Calculated properties

LDA predicts that F₂HLi₃ (P3̄m1, no. 164) has an average volume per atom of 7.5 Å³/atom.

PBEsol predicts that C₂N₃Nb₂W₃ (P3m1, no. 156) (remark: without LO-TO splitting) has a highest phonon wavenumber at q = 0 (without LO–TO splitting) of 712 1/cm.